Compound  Symmetry  Case  Theory  Remark  Result
Y6Rh5Ga  Immm  (001) surface, 21.7 Å film  HISS  -  electronic DOS in a window of about ±0.2 eV centered on the Fermi energy 0.476 states/eV per atom
Sr$_{3}$Au$_{2}$Ge$_{2}$  -  (001)-oriented slab, thickness ≈ 14 Å, indices referred to the ordered cell, Na substituted for the outermost Sr  PBEsol  -  electronic DOS in a window of about ±0.2 eV centered on the Fermi energy 0.612 states/eV per atom
TaVSi (001) surface  Pnma, no. 62  d$_{slab}$ = 15.7 Å  HSE12s  -  electronic DOS in a window of about ±0.2 eV centered on the Fermi energy 0.451 states/eV per atom
Y$_{2}$ZnGa$_{3}$ (11$\bar{2}$0) surface  P3m1, no. 156  d$_{slab}$ = 4.3 Å  PBEsol  -  electronic DOS in a window of about ±0.2 eV centered on the Fermi energy 0.868 states/eV per atom
Ta$_{5}$Pt (100) surface  C2/m, no. 12  d$_{slab}$ = 4.8 Å  r²SCAN  doubtful  electronic DOS in a window of about ±0.2 eV centered on the Fermi energy 1.128 states/eV per atom
Ca$_{2}$Cu$_{3}$ (10$\bar{1}$0) surface  P$\bar{3}$m1, no. 164  d$_{slab}$ = 10.6 Å  PBEsol  doubtful  electronic DOS in a window of about ±0.2 eV centered on the Fermi energy 0.625 states/eV per atom
HfTiNb$_{2}$Ge$_{2}$  I4mm, no. 107  -  r²SCAN  -  electronic DOS in a window of about ±0.2 eV centered on the Fermi energy 0.486 states/eV per atom
Y$_{2}$SbTe  R$\bar{3}$m, no. 166  -  r²SCAN  -  electronic DOS in a window of about ±0.2 eV centered on the Fermi energy 0.400 states/eV per atom; mean Fermi speed 6.637 10⁵ m/s